Q: What does PBEsol give for CLu3 (No. 71)?
A: The density is 10.18 g/cm3, the mean NN distance is 2.378 angstrom, the lattice parameter along the a axis is 3.425 angstrom, the b-axis length is 4.795 angstrom, the unit-cell edge length c is 10.67 angstrom and the average distance from the Lu site to its 2 nearest neighbors is 2.380 angstrom.